According to DFT-r2SCAN, the (11-20) face of CdMgSSe in P3m1, No. 156 (t_film = 8.3 Å) has a surface energy of 0.46 J/m².